Crystal, Space group, System, Functional, Remark, Result
additional ruthenium atom in the amorphous La₂Si₂O₇ matrix, -, "charge +3, Fermi level at mid-gap, mean over cells' lowest sites", DD-PBE0 on r2SCAN geometries, not checked against measurements; a learned potential made the glass; the glass settled further in some cells, solution energy (against a free Ru atom) -2.59 eV
gas-phase electron-impact dissociative ionization SiH(OSiH₃) + e⁻ → SiH₃O⁺ (rearranged) + SiH + 2e⁻, -, -, ωB97M-V//ωB97X-D3(BJ), not checked against measurements, thermochemical threshold energy at 0 K 11.45 eV
amorphous Si3N4 with 4.3 NH2 and 4.3 NH per nm², -, "reaction N-H* + MoCl5 → N-MoCl4* + HCl at a full inhibitor layer of trichloro(propyl)silane (bound by Si(nPr)Cl3 + H* → SiC3H7Cl2* + HCl; 2.6 per nm²), less one molecule per cell,, 1.16 nm² cell, gas at 10 Pa", transition-state theory on optB88-vdW//r2SCAN+rVV10, "not checked against measurements; from a constrained structure, not a true saddle; its edge-sharing tetrahedra may be unusually reactive; one patch of a glass that a learned potential made; the slab has a lower form; with estimated vibrations", Arrhenius activation energy of the reaction from the adsorbed state (400 °C) 1.22 eV; log10 of the rate constant of the reaction from the adsorbed state in s⁻¹ (400 °C) 4.1; log10 of the reaction probability per collision (400 °C) -9.2
gaseous SnF4(py), -, name: tetrafluoro(pyridine)tin, r2SCAN-D4//ωB97X-D3(BJ), not checked against measurements, vertical ionization energy 10.70 eV; adiabatic ionization energy (the cation is in loosely held pieces) 9.93 eV; vertical electron affinity 0.88 eV; adiabatic electron affinity 1.47 eV; anion vertical detachment energy 2.83 eV
Σ57 (871)[-111] symmetric tilt grain boundary in fcc Al, -, -, PBEsol + Landauer transport, the same calculation in r2SCAN missed its lab check; may depend on the cell's size, specific resistance 0.219 fΩ m²; mean electron reflection probability 24.1 %; Landauer conductance per area 1.102 ×10¹⁵ S/m²
the transition state of the gas-phase oxidative addition Ru(C2H5)Cp(CO) + Si2H6 → Ru(C2H5)(SiH3)2Cp(CO), -, singlet path, ωB97X-D3(BJ), -, Si-Si distance (breaking bond) 2.36 Å; Si-Si Mayer bond order (breaking bond) 0.84; Ru-Si distance (shorter forming bond) 2.75 Å; Ru-Si Mayer bond order (shorter forming bond) 0.29; Ru-Si distance (longer forming bond) 2.89 Å; Ru-Si Mayer bond order (longer forming bond) 0.22
gas-phase ion-pair formation e⁻ + SiPh → Si⁺ + Ph⁻ + e⁻, -, -, PBE0-D3(BJ)//ωB97X-D3(BJ), not checked against measurements, thermochemical threshold energy at 0 K 10.81 eV
amorphous HfO₂ with 6.7 OH/nm², -, "reaction [C5H9O2]* + HfCp(NMe2)3 → NMe2* + [C5H9O2]Hf(C5H5)(NMe2)2* (HfCp(NMe2)3 = (cyclopentadienyl)tris(dimethylamido)hafnium) at a full inhibitor layer of pivalic acid (bound by tBuCOOH + OH* → C5H9O2* + H2O; 3.3 per nm²), less one molecule per cell,, 1.19 nm² cell", r2SCAN+rVV10, an unconfirmed saddle; one patch of a glass that a learned potential made, Bader charge of the reacting O atom at the transition state -1.28 e; Bader charge of the reacting N atom at the transition state -1.23 e
gas-phase reaction MoMe6 → MoMe5 + Me, -, -, r2SCAN-D4//PBE0-D3(BJ), -, bond dissociation enthalpy at 298 K 89.8 kJ/mol
"H2O adsorbed on hydroxylated monoclinic ZrO2(-111), with 2.3 terminal OH, 2.3 bridging OH and 2.3 H2O per nm²", -, "coverage 0.75 per nm², intact", rev-vdW-DF2//r2SCAN+rVV10, not checked against measurements, adsorption energy (negative if bound) -0.91 eV
amorphous InGaZnO4 of low density (4.75 g/cm³), -, "O atom (bonded to 2 Ga and 1 Zn; 3.37 Å from the defect) at an O vacancy holding one H (charge +1; as H on metal; the missing O was bonded to 2 In, 1 Ga and 1 Zn; nearest metals Ga at 2.0 Å, In at 2.0 Å, In at 2.5 Å, Zn at 2.8 Å and Zn at 3.5 Å)", HSE06 on r2SCAN geometries, "such values missed their lab check; a learned potential made the glass; the sign means little, as η is near 1", quadrupole coupling C_Q of ¹⁷O 5.09 MHz
aqueous-phase complexation reaction Ti(OH)₄(H₂O)₂ + C₆H₆O ⇌ Ti(C₆H₅O)(OH)₃(H₂O) + 2 H₂O, -, "ligand, in any protonation state: phenolate", PBE0-D3(BJ)/SMD//B3LYP-D4 with no outer waters, "not checked against measurements, and ωB97M-V/SMD's mean absolute error on binding constants is 8.1 log units", log10 of the equilibrium constant at 25 °C 3.3
amorphous ternary oxide containing indium and zinc in a mole ratio of 1 to 2, -, "In atom (neighbours O at 2.09, 2.09, 2.10 and 2.19 Å; nearest metal Zn at 2.99 Å; 2.03 Å from the defect) with the most spin in its sphere at an O vacancy (charge +1; the missing O was bonded to 2 In and 2 Zn; nearest metals In at 2.0 Å, Zn at 2.1 Å, In at 2.2 Å, Zn at 2.9 Å and Zn at 3.5 Å)", LAK on r2SCAN geometries, not checked against measurements; a learned potential made the glass; it may ionize in a larger cell; the isotropic part lacks core polarization; this form is never the stable one in HSE06, isotropic ¹¹⁵In hyperfine coupling 1192 MHz; principal ¹¹⁵In hyperfine value (smallest in size) 1142 MHz; principal ¹¹⁵In hyperfine value (middle in size) 1143 MHz; principal ¹¹⁵In hyperfine value (largest in size) 1291 MHz
elementary step Co(CH₃N(CH₃)CH₂CHN(CH₃)CH₃)* ⟶ Co* + CH₃N(CH₃)CH₂CHN(CH₃)CH₃* on Al/Co-terminated CoAl(110), -, -, optB88-vdW//rev-vdW-DF2, the same calculation in rev-vdW-DF2 missed its lab check, activation barrier from the adsorbed reactant 1.38 eV
As_Se in free-standing monolayer 1T-ZrSe₂, -, -, dielectric-dependent range-separated hybrid r2SCAN, -, most stable charge with Fermi level in mid gap -1 e; highest stable charge 2 e; lowest stable charge -1 e
Si–O bond cleavage in Si(OH)₃-OSi(OH)F₂ (a cluster model of SiO₂) by HF in aqueous solution, -, "3 further explicit waters, etchant at 1 mol/L, associative path", LC-ωPBE-D3(BJ)/SMD//B3LYP-D4, this method missed its lab check, "Gibbs energy of the reactant complex relative to the separated reactants (25 °C) 9.7 kJ/mol; Gibbs energy of the first transition state relative to the separated reactants (Si-F forms and 2 H transfers, 25 °C) 39.7 kJ/mol; Gibbs energy of the intermediate relative to the separated reactants (adduct, 25 °C) 24.6 kJ/mol; Gibbs energy of the second transition state relative to the separated reactants (Si-O breaks and H transfer, 25 °C) 38.7 kJ/mol; Gibbs energy of the product complex relative to the separated reactants (25 °C) 5.3 kJ/mol"
bare (10-10)-oriented ruthenium surface, -, surface Ru atom (bonded to 8 Ru; level with the surface's top heavy atom; one of 8 alike), RPBE ΔSCF on r2SCAN+rVV10 geometries, -, "core-level Ru 3d5/2 binding energy (from the Fermi level, calibrated to one measured line) 279.51 eV; core-level Ru 3d5/2 binding-energy shift (relative to the substrate's own line) -0.48 eV"
perovskite (SrTiO₃)_8 cell with 1 H inserted interstitially and Sc occupying 1 of the Ti positions, -, "lowest arrangement found, stress-free, space group P1, pseudocubic axes a ≤ b ≤ c", DFT (PBEsol), "the same calculation in r2SCAN+rVV10 missed its lab check; the cell is polar, so this may be a frozen ferroelectric's response; its symmetry isn't settled; omits the quantum motion that keeps real SrTiO3 non-polar", soft-mode frequency along a 98 cm-1; soft-mode frequency along b 41 cm-1; soft-mode frequency along c 146 cm-1; soft-mode share of the ionic permittivity along a 0.27; soft-mode share of the ionic permittivity along b 0.43; soft-mode share of the ionic permittivity along c 0.12
superlattice of alternating (111) layers of perovskite SrTiO₃ and SrZrO₃, -, "1 and 3 cation planes in turn, stress-free, space group P21/c, pseudocubic axes a ≤ b ≤ c", PBEsol on r2SCAN+rVV10 geometries, not checked against measurements, mean Born effective charge of Sr along a 2.47 e; mean Born effective charge of Sr along b 2.52 e; mean Born effective charge of Sr along c 2.52 e; mean Born effective charge of Ti along a 6.49 e; mean Born effective charge of Ti along b 6.33 e; mean Born effective charge of Ti along c 6.33 e
interstitial O in a bcc Mo Σ27 (1 -4 1)/(-11 -4 5) asymmetric GB with 35.4° misorientation, -, "site ranked 8 of 87 from the most stable by a learned potential, 0.79 solute atoms per nm²", r2SCAN + Landauer transport, this method missed its lab check on pure metals' clean boundaries, specific resistance added to the clean boundary's 0.039 fΩ m²; specific resistance 0.983 fΩ m²; mean electron reflection probability (incident from the (1 -4 1) grain) 54.9 %; mean electron reflection probability (incident from the (-11 -4 5) grain) 54.2 %; Landauer conductance per area 0.5545 ×10¹⁵ S/m²
gaseous MoO2Cl(OtBu), -, name: (tert-butoxo)chlorodioxomolybdenum, ωB97X-D3(BJ), -, largest O-Mo-O angle 110 degrees
V_O near the m-HfO₂(001)/a-SiO₂ interface, -, "5.9 Å into the monoclinic HfO2 from interface 1, at a site bonded to 3 Hf", DFT (r2SCAN), one site in one model; the same calculation in HSE06 missed its lab check, transition level above valence band of monoclinic HfO2 (+2/+1) 2.80 eV; transition level above valence band of monoclinic HfO2 (+1/0) 3.33 eV; transition level above valence band of monoclinic HfO2 (0/-1) 4.57 eV
the gas-phase ion-pair formation e⁻ + Hf(iPr)Cl3 → Hf(iPr)Cl2⁺ (rearranged) + Cl⁻ + e⁻, -, -, ωB97M-V//ωB97X-D3(BJ), not checked against measurements, thermochemical threshold energy at 0 K 8.43 eV
AlF₃ in the amorphous phase, -, "reaction AlH3* → Al vacancy + AlH3(g) at a top Al atom (originally bonded to 5 F), 1.39 nm² cell", rev-vdW-DF2//r2SCAN+rVV10, not checked against measurements; a state may be metastable; one site of one small amorphous model, desorption energy of the etch product 2.90 eV
α-cristobalite SiO₂(101) surface with a single-silanol density of 4.9 nm⁻², -, "reaction O-Hf(MeCp)2(OMe)* + H2O → O-Hf(MeCp)2(OH)* + MeOH (co-reactant's ligand exchange; following O-H* + Hf(MeCp)2Me(OMe) → O-Hf(MeCp)2(OMe)* + CH4; the grafted Hf is bonded to one O of the surface), 1.63 nm² cell", transition-state theory on ωB97M-V//r2SCAN+rVV10, r2SCAN+rVV10 missed its lab check on barriers; a higher saddle may lie on the way, "log10 of the rate constant of crossing the barrier in s⁻¹ (from the adsorbed state, 300 °C) -0.2; log10 of the rate constant of crossing the barrier in s⁻¹ (from the adsorbed state, 400 °C) 1.6"
gallium nitride, P6₃mc, "wurtzite structure, in shear on (10-10) along [-12-10], other stresses relaxed", DFT (r2SCAN), on a k-mesh that may miss the band edges, computed band gap (at 17.5% shear strain) 1.72 eV; computed band gap (at 21% shear strain) 1.63 eV; computed band gap (at 24.5% shear strain) 1.56 eV; computed band gap (at 28% shear strain) 1.52 eV; computed band gap (at 31.5% shear strain) 1.51 eV
wet-etch step in which HF and H₃O⁺ in water jointly break the Zr-O bond of the ZrO₂ cluster model Zr(OH)₃-OZr(OH)₃, -, "3 further explicit waters, etchant at 1 mol/L, its parts already together, a path on which the metal first binds the new group", PBE0-D3(BJ)/SMD//B3LYP-D4, "this method missed its lab check; includes the metal's uptake of water; the metal may hold too few waters; forms with a further bridge, which can be much lower, were left out", "Gibbs energy of the reactant complex relative to the separated reactants (25 °C) -99.9 kJ/mol; Gibbs energy of the first transition state relative to the separated reactants (Zr-F forms, 25 °C) -71.6 kJ/mol; Gibbs energy of the intermediate relative to the separated reactants (with the bond whole and a new group other than water on the metal, 25 °C) -145.0 kJ/mol; Gibbs energy of the second transition state relative to the separated reactants (Zr-O breaks, 25 °C) -102.3 kJ/mol; Gibbs energy of the product complex relative to the separated reactants (25 °C) -111.6 kJ/mol"
zinc-blende AlAs, F-43m, "Mo on Al's site, charge +1, 2 unpaired electrons, no free-carrier scattering, 1e20 defects/cm³", PBEsol (partly with r2SCAN force constants) + T-matrix and Boltzmann transport, the same calculation in r2SCAN missed its lab check on dopants that give free carriers; the defect's scattering is probably a little low; leaves out scattering by the defect's spin or reorientation, lattice thermal conductivity at 300 K (free paths limited by boundaries to 20 nm) 6.16 W/(m K); lattice thermal conductivity at 300 K (free paths limited by boundaries to 100 nm) 12.3 W/(m K); lattice thermal conductivity at 300 K (free paths limited by boundaries to 1000 nm) 22.0 W/(m K)
4H-silicon carbide, P6₃mc, "V(C) center, on the quasi-cubic site of C, net spin 0 μB at charge +2 and 1 μB at charge +1", HISS + one-dimensional multiphonon theory with HSE06 coupling, "the carrier changes its orbital on the way; from an extrapolated curve; other routes probably dominate; such values missed their lab check badly, and real capture can be far faster", direct multiphonon capture cross-section at 300 K (electron capture at charge +2) 7.3e-19 cm²
CrO₂I⁻ + I dissociation channel of electron attachment to an isolated CrO₂I₂ molecule, -, -, ωB97M-V//ωB97X-D3(BJ), "not checked against measurements; unsure, as CCSD(T) disagrees; the double hybrid and the other functionals disagree", thermochemical threshold energy at 0 K -2.34 eV
rupture of the Si–N bond of Si(NHSiH₃)₂(OH)-NHSiH₃ (a molecular model of silicon nitride) by a water molecule aided by the H₂PO₄⁻ anion under aqueous conditions, -, "3 further explicit waters, etchant at 1 mol/L, associative path", ωB97M-V/SMD//B3LYP-D4, this method missed its lab check, electronic energy of the reactant complex relative to the separated reactants -39.7 kJ/mol; electronic energy of the first transition state relative to the separated reactants (Si-O forms) 9.9 kJ/mol; electronic energy of the first intermediate relative to the separated reactants (adduct) -9.0 kJ/mol; electronic energy of the second transition state relative to the separated reactants (H transfer) -9.3 kJ/mol; electronic energy of the second intermediate relative to the separated reactants (adduct) -33.4 kJ/mol; electronic energy of the third transition state relative to the separated reactants (Si-N breaks) -27.7 kJ/mol
splitting of an adsorbed C₂H₂ molecule into 2 CH adspecies on Ir(211), -, -, RPBE//rev-vdW-DF2, not checked against measurements, reaction energy (each species adsorbed separately) -0.35 eV